wurtzite GaN in P63mc, Sn on Ga's site next to interstitial F, charge +1, spin 1/2, about C1 symmetry, nucleus: N with 4 Ga at 1.93 to 1.96 Å, 2.74 Å from the atom with the most spin / r2SCAN on HSE06 geometries (remark: in a test radical the isotropic part was over 25% off the all-electron value) / isotropic ¹⁴N hyperfine coupling a 15.8 MHz / axial ¹⁴N hyperfine coupling b (A∥ = a + 2b) 4.74 MHz
AlN, boron on the aluminum site neighboring interstitial nitrogen, charge +2, spin 1/2, about Cs symmetry, nucleus: N with 1 B at 1.47 Å and 3 Al at 1.91 to 2.05 Å, 2.38 Å from the atom with the most spin, mean of 2 alike / HSE06 / isotropic ¹⁴N hyperfine coupling a 5.62 MHz / axial ¹⁴N hyperfine coupling b (A∥ = a + 2b) 1.74 MHz / quadrupole coupling eQVzz/h of ¹⁴N -1.49 MHz / field-gradient asymmetry η 0.65 / net spin on the atom (in its Voronoi cell) 0.029 electrons / net s spin on the atom (in its PAW sphere) 0.002 electrons
h-BN in P63/mmc, Si on B's site next to a vacancy of B, at the measured lattice, charge -1, spin 1/2, about C1 symmetry, nucleus: N with 2 B at 1.42 to 1.58 Å and 1 Si at 1.64 Å, part of the defect, 2.81 Å from the atom with the most spin / DD-PBE0 on HSE06 geometries / isotropic ¹⁴N hyperfine coupling a -0.59 MHz / axial ¹⁴N hyperfine coupling b (A∥ = a + 2b) 0.49 MHz / quadrupole coupling eQVzz/h of ¹⁴N -2.49 MHz / net spin on the atom (in its Voronoi cell) 0.004 electrons
β-N$_{4}$Si$_{3}$, silicon-on-nitrogen antisite defect neighboring a silicon-on-nitrogen antisite defect, charge +1, spin 1/2, on the N site with 3 Si at a mean 1.73 Å and the N site with 3 Si at a mean 1.73 Å, about C3 symmetry, nucleus: N with 3 Si at 1.78 Å, 2.94 Å from the atom with the most spin / r2SCAN on HSE06 geometries (remark: this charge is never the stable one; in a test radical the isotropic part was over 25% off the all-electron value) / isotropic ¹⁴N hyperfine coupling a 7.97 MHz / axial ¹⁴N hyperfine coupling b (A∥ = a + 2b) 3.08 MHz